r²SCAN run on amorphous In-Zn oxide (In:Zn = 1:3), Zn atom (bonded to 3 O; to 4 O without the defect; 1.72 Å from the defect) at an O vacancy (charge 0; the missing O was bonded to 1 In and 3 Zn; nearest metals Zn at 1.7 Å, In at 1.9 Å, Zn at 2.1 Å, Zn at 2.4 Å and Zn at 3.2 Å) (remark: not checked against measurements; a learned potential made the glass; it may ionize in a larger cell; with the core hole its sign may differ) finished: Zn 1s BE shift (initial state only) vs. mean Zn BE of the defect-free film = 0.69 eV, defect-induced initial-state shift in the Zn 1s binding energy of the same atom = 0.81 eV
r2SCAN with semicore states run on amorphous indium gallium zinc oxide with an atomic ratio of In:Ga:Zn = 10:1:1, In atom (bonded to 5 O at 2.04 to 2.23 Å), undefected host, quenched structure no. 4 (remark: such values missed their lab check, which had only other elements; a learned potential made the glass) finished: quadrupole coupling constant C_Q of ¹¹⁵In = 314 MHz
r2SCAN on r2SCAN+rVV10 geometries run on amorphous SiOCN with 11% H (modelled as Si40O40N18C10H14), reaction Si-C + NH3 → Si-NH2 + H-C of one molecule with one Si-C bond, lowest found in a search over such bonds (remark: the same calculation in r2SCAN+rVV10 missed its lab check on reaction energies; the glass is a bond-switching model) finished: product-state energy with the free molecule plus empty glass as the zero of energy (negative = more stable) = -2.35 eV
r²SCAN run on amorphous InGaZnO4 of low density (5.24 g/cm³), O atom (bonded to 1 In, 1 Ga and 1 Zn; 3.98 Å from the defect) at interstitial H (charge +1; as a hydroxyl; nearest metals Ga at 2.3 Å, Zn at 2.6 Å, In at 2.6 Å, Zn at 3.1 Å and Zn at 3.4 Å) (remark: not checked against measurements; a learned potential made the glass; without the cell's charged background, about 0.2 eV higher per unit of positive charge; with the core hole its sign may differ) finished: O 1s BE shift (initial state only) vs. mean O BE of the defect-free film = -0.38 eV, defect-induced initial-state shift in the O 1s binding energy of the same atom = 0.04 eV
optB88-vdW//rev-vdW-DF2 run on adsorbed MoBr2 on Mo(110) with preadsorbed B at 23.2 atoms/nm², slab cell with a surface area of 1.12 nm² (remark: the same calculation in rev-vdW-DF2 missed its lab check on clean surfaces) finished: formation energy referenced to solid Mo and gas-phase HBr and H2 = -3.77 eV, adsorption energy penalty vs. the clean surface (positive = weaker binding) = -0.36 eV
PBEsol ΔSCF on r2SCAN+rVV10 geometries run on bare RuAl(110), I atom (bonded to 2 Ru and Al of the surface) of reacted SiH2I2 (split into SiH (on Ru), H (on Ru), I (on Ru) and I (on Al and Ru)), coverage 1.00 per nm² (remark: not checked against measurements; other products may be lower) finished: I 3d5/2 binding energy plus the adsorbate-free surface's work function minus the 3d5/2 binding energy of I bonded to Si in gaseous SiH2I2 = -2.23 eV
DD-PBE0 on HSE06 geometries run on bixbyite In2O3 (Ia-3), Mg on In's site next to a vacancy of O, charge +2, spin 1/2, on the In site with 6 O at a mean 2.19 Å, about C1 symmetry, nucleus: In with 6 O at 2.15 to 2.26 Å, 2.26 Å from the atom with the most spin (remark: the isotropic part lacks core polarization) finished: ¹¹⁵In isotropic hyperfine constant = -57.7 MHz, anisotropic ¹¹⁵In hyperfine interaction constant b (A∥ = a + 2b) = -1.78 MHz
PBEsol (partly with r2SCAN force constants) + T-matrix and Boltzmann transport run on zinc-blende InAs, copper at an interstitial site (Cu_i), q = +1, no scattering by free electrons or holes (remark: the same calculation in r2SCAN missed its lab check on dopants that give free carriers; the defect's scattering is probably a little low; the host's gap nearly or wholly closes in this functional) finished: lattice contribution to the thermal conductivity at 300 K with 1 × 10¹⁷ defects per cm³ = 20.8 W/m-K, κph (T = 300 K, n_def = 1 × 10¹⁸ cm⁻³) = 20.6 W/m-K, κL at 300 K with 1 × 10¹⁹ defects/cm³ = 18.9 W/m-K, 300 K lattice thermal conductivity at a defect density of 1E20 cm-3 = 13.2 W/m-K, κL at 300 K with 1 × 10²¹ defects/cm³ = 6.76 W/m-K
r2SCAN+rVV10 run on HCl adsorbate on a bare α-Al2O3(0001) slab, coverage 0.73 per nm², reacted: split into Cl (on Al) and H (on O), 1 Cl-H bond opened finished: E_ads,nl (nonlocal dispersion part of the adsorption energy) = -0.11 eV
HSE06 run on Mo3NiB3 (Cmcm), crystal structure from r²SCAN, cell edges a, b, c in order of increasing length finished: Fermi velocity averaged over the Fermi surface = 5.43 ×10⁵ m/s
r²SCAN run on lutetium-doped wurtzite GaN (33.3% of cation sites), fully relaxed Ga32Lu16N48 supercell, one special quasi-random structure (remark: not checked against measurements) finished: open-circuit longitudinal sound velocity along the c axis = 5.72 km/s
HSE06 on r2SCAN+rVV10 geometries run on Y-doped polar orthorhombic Hf0.5Zr0.5O2 (Pca2₁) with Y on 6.25% of cation sites and charge-compensating vacancies on 1.56% of O sites, coherent with the (001) plane of the polar phase at +2% biaxial strain, in its own most stable orientation, one SQS supercell (Hf15Zr15Y2O63) (remark: not checked against measurements) finished: relative energy with respect to the ferroelectric Pca2_1 film = -13.5 meV per formula unit
RPBE-D3//r2SCAN+rVV10 run on atomic Cl adsorbed on bare tetragonal SrTiO3(001), TiO2-ended, coverage 0.83 per nm² (remark: not checked against measurements; a self-trapped state could be lower; the gap nearly closes, so it's sensitive to the cell and method; the real surface's reconstruction is left out) finished: adsorption energy, defined as E(adsorbate/surface) − E(surface) − E(free adsorbate) = -1.95 eV, adsorption energy with respect to 1/2 Cl2(g) = -0.66 eV
HSE06 run on Si dangling bond back-bonded to three C atoms near the SiO2/4H-SiC(1-100) interface, 0.3 Å from interface 1, 4H-SiC side (remark: one site in one model) finished: net spin magnetic moment in charge state -1 = 0.00 μ_B, shortest bond distance from the Si atom, to a neighbouring C, charge state -1 = 1.99 angstrom, IAO partial charge on Si (charge state -1) = 0.30 e
rev-vdW-DF2 run on surface dissociation step Ti(NH2)I* + * → Ti(NH)I* + H* on N/Ti-terminated TiN(100) (remark: the barrier may be too low, as DFT didn't follow the whole path) finished: N-H separation at the saddle point for the dissociating bond = 1.41 angstrom, absolute value of the transition-state imaginary frequency, frozen slab = 1225 1/cm, net atomic Bader charges summed over the adsorbate in the transition state = -0.22 e, ΔZPE‡ (forward) = -0.15 eV
PBE0-D3(BJ)//ωB97X-D3(BJ) run on gaseous Mo(allyl)2⁺, quartet, cation of: bis(allyl)molybdenum finished: Eel(doublet) − Eel(quartet) = 0.24 eV
r2SCAN+rVV10 run on freestanding Hf0.5Zr0.5O2 membrane with (100) faces and 8 cation layers, derived from the tetragonal P42/nmc polymorph, Miller indices referred to a 3.6 × 3.6 × 5.2 Å cell, alternating Hf and Zr planes, under +3% biaxial strain, clean surfaces (remark: not checked against measurements; it may have no barrier to the lower form; only metastable; the k-mesh can miss a band edge) finished: ionisation energy I (mean of top and bottom faces) = 6.53 eV, Eea averaged over the two sides = 2.39 eV, calculated band gap (counting any surface states) = 4.15 eV
scalar-relativistic r2SCAN run on single gas-phase pair of neutral Mn and Hg atoms, Mn → Hg (at rest), vs. E_lab, classical scattering on the repulsive part of V(r), lowest state found (remark: not checked against measurements) finished: elastic stopping cross section at 127 eV = 201 eV Å², elastic stopping cross section at 382 eV = 371 eV Å², elastic stopping cross section at 1274 eV = 693 eV Å², elastic stopping cross section at 3822 eV = 1150 eV Å²
PBEsol on r2SCAN+rVV10 geometries run on RP-phase Sr4Ti3O10, (001) film at +1% biaxial strain, space group Fmm2, the ideal Ruddlesden-Popper cell's axes a ≤ b (remark: this method missed its lab check) finished: optical dielectric constant along the a axis = 5.66, optical dielectric constant along the b axis = 5.66, clamped-ion dielectric constant in the c direction = 5.52
RPBE on r2SCAN geometries run on initially bare Si(100), with buckled dimers (p(2×2)), then modified (added HCl: 5.1 per nm²), recoil ejection of SiHCl from the surface, kick along the outward normal to the group SiHCl as a whole, which has 2 Si-Si bonds to the surface and whose Si lies 1.93 Å below the highest atom, 1.18 nm² cell at 0 K (remark: the same calculation in r2SCAN missed its lab check on differences between elements' cohesive energies) finished: ΔE for removal of neutral SiHCl to infinity (all atoms frozen) = 3.49 eV
rev-vdW-DF2//r2SCAN+rVV10 run on α-cristobalite SiO2(101) with an F coverage of 4.9 nm⁻², ligand transfer F* + BCl3 → Cl* + BFCl2, which hands Cl to a top Si atom (originally bonded to 3 O and 1 F), 1.63 nm² slab cell (remark: not checked against measurements) finished: adsorption energy of the reactant in the initial state, negative when bound = -0.27 eV, energy of the separated products relative to the separated reactants = -0.07 eV, reaction energy with products still adsorbed, relative to the separated reactants = -0.33 eV, desorption energy (E_des) of the gas-phase product = 0.26 eV
r2SCAN+rVV10//rev-vdW-DF2 run on solid Hf(C13H14)(OMe)(Me) (C13H14 has SMILES CC(C)(c1ccc[cH-]1)c1ccc[cH-]1), hypothetical molecular crystal isostructural with its zirconium counterpart, space group P21/c, 4 formula units per primitive cell (remark: the same calculation in rev-vdW-DF2 missed its lab check on differences between like compounds; melting and decomposition are ignored) finished: log₁₀[p_vap(25 °C)/Pa] = -3.1, log₁₀[p_vap(75 °C)/Pa] = -0.2, log₁₀[p_vap(125 °C)/Pa] = 1.9, log₁₀[p_vap(175 °C)/Pa] = 3.5, sublimation temperature T_sub at a vapour pressure of 1 mmHg = 405 K
r²SCAN run on HfO2 (Pbcn, SG 60) with zirconium at 50% of cation sites, fully relaxed Hf16Zr16O64 supercell, one special quasi-random structure finished: shortest edge length of the pseudo-cubic unit cell = 4.945 angstrom, bpc (apc ≤ bpc ≤ cpc) = 5.229 angstrom, longest pseudocubic lattice parameter = 5.734 angstrom
scalar-relativistic r2SCAN run on single gas-phase pair of neutral I and Tl atoms, pair potential normalized to the Coulomb repulsion of the bare nuclei, lowest electronic state obtained (remark: not checked against measurements) finished: φ(r = 0.9 Å) = 0.00855, φ(r = 1 Å) = 0.00603, φ(r = 1.1 Å) = 0.00425